DFT results

Task: estimate the a learned potential result for CsCd2 [Cmcm, orthorhombic].
Answer: MLIP-relaxed energy of the most stable alternative polymorph from a structure search relative to the MLIP-relaxed crystal 0.0 meV per atom